{"formula": "Cu₃BiPAs₂", "sg": "P6̄m2, No. 187", "xc": "DFT-LDA", "formation enthalpy [eV/atom]": 0.63}
{"formula": "SnTiO₂Se", "sg": "Pmm2, No. 25", "xc": "optB88-vdW", "remark": "doubtful: it relaxed to a cell whose proportions differ from the given one's by over 8%", "formation enthalpy [eV/atom]": -1.87}
{"formula": "RuCo2IrSi8", "sg": "R3m", "xc": "DFT (PBE)", "formation enthalpy [eV/atom]": -0.42}
{"formula": "WMo3N4", "sg": "P-6m2", "xc": "MACE-MPA-0 (machine-learned potential)", "formation enthalpy [eV/atom]": -0.37}